Calculations on the reaction PhSH → SPh* + H* (by S-H scission; PhSH = benzenethiol) on bare Ru(0001) (1.01 nm² cell) with r2SCAN+rVV10 (remark: the saddle may be that of another motion) yield a d_TS(S–H) of the bond cleaved in the reaction of 1.39 angstrom, a lower bound on the imaginary frequency of the transition state of 85 cm-1 and a zero-point energy correction to the transition-state energy relative to the separated reactants of -0.06 eV.

Calculations on the reaction O-Hf(MeCp)2(OMe)* + H2S → O-Hf(MeCp)2(SH)* + MeOH (co-reactant's ligand exchange; following O-H* + Hf(MeCp)2Me(OMe) → O-Hf(MeCp)2(OMe)* + CH4; the grafted Hf is bonded to one O of the surface) on hydroxylated α-cristobalite SiO₂(101) with 4.9 single silanols per nm² (1.63 nm² simulation cell) with transition-state theory on ωB97M-V//r2SCAN+rVV10 (remark: r2SCAN+rVV10 missed its lab check on barriers; a higher saddle may lie on the way) yield a base-10 logarithm of the per-site rate (s⁻¹, per free site) of barrier crossing from the gas at 1 Torr and 100 °C of -8.5, a base-10 logarithm of the per-site rate (s⁻¹, per free site) of barrier crossing from the gas at 1 Torr and 200 °C of -6.2, a base-10 logarithm of the per-site rate (s⁻¹, per free site) of barrier crossing from the gas at 1 Torr and 300 °C of -4.7, a base-10 logarithm of the per-site rate (s⁻¹, per free site) of barrier crossing from the gas at 1 Torr and 400 °C of -3.6, a base-10 logarithm of the rate constant (s⁻¹) at 100 °C, with the adsorbed state as the initial state of -3.7 and a base-10 logarithm of the rate constant (s⁻¹) at 200 °C, with the adsorbed state as the initial state of -0.3.

Calculations on Ce-doped monoclinic (P21/c) HfO₂ with 12.5% of the cation sites substituted, the dopants filling adjacent cation planes in turn, normal to the polar phase's c axis (Hf₂₈Ce₄O₆₄ supercell, cell shape and volume relaxed to zero stress) with DFT-PBEsol (remark: not checked against measurements) yield an energy relative to the polar orthorhombic Pca2_1 phase of -30.8 meV per formula unit.

With ωB97M(2)//PBE0-D3(BJ), we obtain for the gas-phase reaction GeCl2(py) → GeCl2 + pyridine (py: pyridine) (remark: not checked against measurements) a bond dissociation energy at 298 K (as an enthalpy) of 97.8 kJ/mol.

Calculations on the Si adatom on Rh/Si-terminated B20 RhSi(100) (ideal cut, lowest-energy termination) with DFT-PBEsol (remark: the same calculation in r2SCAN missed its lab check on pure metals' adatoms) yield an E_mig along the faster of two orthogonal surface directions of 0.40 eV, an activation energy of diffusion, formation plus migration (along the faster of two perpendicular surface axes, stoichiometric crystal at 300 °C) of 1.65 eV, a diffusion barrier along the slower of two orthogonal surface directions of 0.71 eV, an activation energy of diffusion, formation plus migration (along the slower of two perpendicular surface axes, stoichiometric crystal at 300 °C) of 1.96 eV and a migration barrier counted from the lowest metastable state on its path (along the slower of two perpendicular surface axes) of 0.54 eV.

With r2SCAN+rVV10, we obtain for a surface N atom (bonded to H and Si, and to Si of the adsorbate; donating an H bond to N; level with the adsorbate-free surface's top heavy atom) beside the adsorbed product of the step N-H* + Si(nPr)Cl3 → N-Si(nPr)Cl2* + HCl on (0001) surface of β-Si₃N₄ with NH₂ and NH coverages of 6.0 and 6.0 nm⁻² (θ = 0.67 nm⁻²) (remark: the product may have lower forms) a N–H bond length of 1.04 angstrom, a N–Si bond length of 1.74 angstrom, a N–Si(ads) bond length of 1.68 angstrom and a H-bond distance between its own H and the accepting N atom of 1.82 angstrom.

Calculations on a C_O center in cubic Sc₂O₃ with DD-RSH-CAM (remark: this charge state isn't settled) yield a nearest-neighbour C–O distance, charge state +4 of 1.28 angstrom, a C displacement from the ideal lattice site, charge state +4 of 2.04 angstrom, a nearest-neighbour C–O distance, charge state +2 of 1.33 angstrom, a C displacement from the ideal lattice site, charge state +2 of 0.96 angstrom, a nearest-neighbour C–O distance, charge state +1 of 1.44 angstrom and a C displacement from the ideal lattice site, charge state +1 of 0.79 angstrom.

With DD-r2SCAN, we obtain for a Fe_Si center in Si (total magnetic moment 3 μB for q = +1 and 4 μB for q = 0) (remark: the spin is unsure; from an extrapolated curve; such barriers missed their lab check, and real ones can be far lower) a height of the crossing point above the initial-state minimum in the configuration coordinate diagram, hole capture at q = 0 of 0.03 eV.

Calculations on Au (Fm-3m) (under [110] uniaxial tensile stress) with DFT-r2SCAN yield an ε_trans (⊥ load, ⊥ [001]) at ε_axial = +7.5% of -0.4 %.

Calculations on *CH₃CHOH → *CH₃CHO + *H over Co(0001) with RPBE//rev-vdW-DF2 yield an E_a from the adsorbed reactant of 0.77 eV.

Calculations on gaseous Ti(tBu)Cl3⁻ (doublet, anion of: (tert-butyl)trichlorotitanium) with ωB97X-D3(BJ) yield a Ti Hirshfeld charge of 0.29 e, a tBu group charge (Hirshfeld) of -0.32 e, a least positive Hirshfeld partial charge among the chlorine atoms of -0.33 e, a maximum Hirshfeld atomic charge q_max(Cl) of -0.31 e, a Hirshfeld spin on Ti of 0.91 and a Hirshfeld spin population on the tert-butyl ligand of 0.01.

With DFT-r2SCAN, we obtain for interstitially incorporated Y in amorphous Si₄O₅N₂ (q = 0, mean over supercells) (remark: a learned potential made the glass) an atoms-in-molecules charge of Y in the pre-migration state of 1.66 e, a total magnetic moment in the initial state of migration of 1 Bohr magnetons, a nearest-neighbor distance of Y in the initial state of migration of 2.17 angstrom and a strain energy of the glass in the initial state of migration of 7.70 eV.

With DFT-r2SCAN, we obtain for an In atom (bonded to 4 O and 1 H; to 5 O without the defect; 1.97 Å from the defect) at interstitial H (charge -1; as H on metal; nearest metals In at 1.8 Å, In at 2.0 Å, Ga at 2.4 Å, In at 2.9 Å and In at 3.5 Å) in a-InGaO (In:Ga = 3:1) (remark: not checked against measurements; a learned potential made the glass; usually not the lowest form at this charge; includes a lasting rearrangement of the glass; without the cell's charged background, about 0.2 eV higher per unit of positive charge; with the core hole its sign may differ) an In 1s binding energy shift in the initial-state approximation, relative to the In mean in the pristine film of 0.10 eV and an initial-state contribution to the In 1s binding energy shift, referenced to the same atom with no defect present of 0.13 eV.

With HSE06+D3(BJ)//r2SCAN+rVV10, we obtain for W_4/ZnO(10-10) (wurtzite, bare surface) (no reaction with the surface) (remark: the same calculation in r2SCAN+rVV10 missed its lab check; rests on an intact structure that is metastable against reacting with the surface; the program warned about an electronic state) an energy of the heaped or upright form less the flat-lying form of 0.29 eV.

Calculations on the reaction Hf(NMe2)4 → C8H23HfN4* + H* (by C-H scission; Hf(NMe2)4 = tetrakis(dimethylamido)hafnium) at a full inhibitor layer of bis(dimethylamino)dimethylsilane (bound by SiMe2(NMe2)2 → SiC6H17N2* + ½ H2; 2.0 per nm²), less one molecule per cell, on pristine Mo(110) (1.54 nm² periodic slab model) with rev-vdW-DF2//r2SCAN+rVV10 (remark: not checked against measurements; the inhibitors move aside, over an unknown barrier) yield a reaction energy from the separated reactants to the adsorbed products of -1.60 eV.

Calculations on the reaction O-H* + HfCpCl3 → O-HfCl3* + CpH (HfCpCl3 = trichloro(cyclopentadienyl)hafnium) on non-crystalline Al₂O₃ with 7.2 surface OH groups per square nanometer (1.11 nm² periodic slab model) with HSE06-D3(BJ)//r2SCAN+rVV10 (remark: not checked against measurements; one patch of a glass that a learned potential made; other bonds change too; the slab has a lower form) yield a reaction energy from the separated reactants to the adsorbed products of -1.18 eV, a reaction energy between isolated reactants and isolated products of -0.71 eV and an E_des of the gaseous product of 0.47 eV.

With DFT (LDA), we obtain for tetragonal (P42/nmc) Hf0.5Zr0.5O2 with Ce on 6.25% of the cation sites (clamped to the polar phase's (111) plane at 0% biaxial strain, in its own lowest orientation, one quasi-random Hf15Zr15Ce2O64 cell) (remark: not checked against measurements) an ε_∞ (mean) of 5.57.

With r2SCAN+rVV10, we obtain for a 3-atom Pd cluster on bare AlN(10-10) (lowest form found, unreacted with the surface) (remark: this method missed its lab check) a −E_form per atom of the adsorbed cluster, relative to isolated adatoms (positive = stable) of 0.31 eV, a dissociation energy for loss of one atom as an isolated adatom of 0.54 eV and an E_b = (E_slab + n E_atom − E_cluster/slab)/n of 3.36 eV.

Calculations on interstitial As in Ta3N5 (Cmcm) (with the pure elements as reservoirs) with DFT-HSE06 (remark: a lower state may be missing; not checked against measurements) yield a midgap formation energy of 1.08 eV, a q minimizing the formation energy E_f(q) at E_F = E_g/2 above the VBM of 3 e, an E_form at the VBM (q = +3) of -2.32 eV, an E_form at the VBM (q = +1) of 1.19 eV and an E_form at the VBM (q = -1) of 5.48 eV.

With DFT-HSE06, we obtain for wurtzite GaN with Yb on 4.17% of the cation sites (stress-free, one quasi-random Ga46Yb2N48 cell) (remark: the same calculation in r2SCAN+rVV10 missed its lab check) an ion-clamped dielectric constant perpendicular to c of 5.15 and an ε_∞ parallel to c of 5.28.

Calculations on the reaction 5 Al(CH3CH(CH2)CH3)3(g) + TaF5(g) → Ta(s) + 5 Al(CH3CH(CH2)CH3)2F(g) + 5/2 CH3CH(CH3)CH3(g) + 5/2 CH3C(CH2)CH3(g) with RPBE//rev-vdW-DF2 (remark: this method missed its lab check, putting depositions too far uphill) yield an electronic energy change of the reaction, ΔE of -2.69 eV, a Gibbs reaction energy at 200 °C, all gases at 1 bar each of -6.08 eV, a Gibbs reaction energy at 300 °C, all gases at 1 bar each of -6.76 eV and a Gibbs reaction energy at 400 °C, all gases at 1 bar each of -7.43 eV.

Calculations on the reaction N (adatom) + Si (top layer) → N (top layer) + Si (adatom) (an adatom's exchange into the top layer) on clean Si(001)-2×1, strained by +1.5% in its plane (2.44 nm² cell) with rev-vdW-DF2//r2SCAN+rVV10 (remark: not checked against measurements) yield an energy of reaction of 0.52 eV.

Calculations on a pair of neutral Cu and Sb atoms in vacuum (head-on impact, CM-frame energies, lowest electronic state obtained) with scalar-relativistic Hartree-Fock (remark: not checked against measurements) yield a r_min(E = 1000 eV) of 0.629 angstrom and a r_min(E = 3000 eV) of 0.4537 angstrom.

Calculations on gaseous Mg(NMe2) (name: (dimethylamido)magnesium) with B2GP-PLYP-D3(BJ)//ωB97X-D3(BJ) (remark: not checked against measurements) yield an IP_vert of 7.07 eV, a vertical electron affinity of 0.98 eV, an AEA of 1.08 eV and a vertical detachment energy (VDE) of the anion of 1.11 eV.